Calculated properties

Formula & Space group & Functional & Result \\
\hline
monoclinic Cd2NiPaO6 & C2/m & r²SCAN+U & magnetization 0.093 T \\
rhombohedral BaYbAsCl & R3m & r²SCAN+rVV10 & magnetization 0.006 T; spin polarization P at the Fermi energy -77 % \\
triclinic Li2MnV(P2O7)2 & P1 & r²SCAN+U & magnetization 0.27 T \\
rhombohedral Ni3Cu2 & R-3m & r2SCAN & magnetization 0.37 T; spin polarization P at the Fermi energy -68 % \\
tetragonal Mg2Co5PtB2 & P4/mbm & r2SCAN & magnetization 0.43 T; spin polarization P at the Fermi energy -13 % \\
YZr5O12 & P1 & r2SCAN & magnetization 0.055 T \\
NpBrClF & R3m & r²SCAN+rVV10 & magnetization 0.48 T \\
tetragonal La5Ga3 & P4/ncc & r2SCAN & magnetization 0.051 T; spin polarization P at the Fermi energy -17 % \\
WFeRhIr & I-4m2 & r2SCAN & magnetization 0.58 T; spin polarization P at the Fermi energy -24 % \\
rhombohedral ZrTi4Te8 & R-3m & r²SCAN+rVV10 & magnetization 0.095 T; spin polarization P at the Fermi energy 37 % \\
monoclinic MnCo2Ni8 & C2/m & r2SCAN & magnetization 1.28 T; spin polarization P at the Fermi energy -64 % \\
Sc3Cu & Cmcm & r2SCAN & magnetization 0.17 T; spin polarization P at the Fermi energy 26 % \\
YSc2Mg5 & I4/mmm & r2SCAN & magnetization 0.040 T; spin polarization P at the Fermi energy 29 % \\
orthorhombic MgNiIr & Imma & r2SCAN & magnetization 0.017 T; spin polarization P at the Fermi energy 0.0 % \\
monoclinic Ce6Os2Pb & C2/m & r2SCAN & magnetization 0.21 T; spin polarization P at the Fermi energy 49 % \\
monoclinic Mn5Ti3O16 & Cm & r²SCAN+U & magnetization 0.14 T \\
orthorhombic Ca6SnGe2 & Immm & r2SCAN & magnetization 0.080 T; spin polarization P at the Fermi energy -56 % \\
monoclinic CsRb2UBr6 & P21/c & r²SCAN+U & magnetization 0.081 T \\
tetragonal LiGaNpCl6 & P42nm & r²SCAN+U & magnetization 0.14 T \\
rhombohedral ZnRhF6 & R-3 & r2SCAN & magnetization 0.12 T \\
rhombohedral K3LiU3S8 & R-3m & r²SCAN+rVV10 & magnetization 0.17 T \\
Cs3CrF7 & Pbam & r²SCAN+U & magnetization 0.11 T \\
trigonal Ac3CuMn2O9 & P-3m1 & r²SCAN+U & magnetization 0.38 T; spin polarization P at the Fermi energy 100 % \\
orthorhombic Y3ScCSb2 & Immm & r2SCAN & magnetization 0.094 T; spin polarization P at the Fermi energy 25 % \\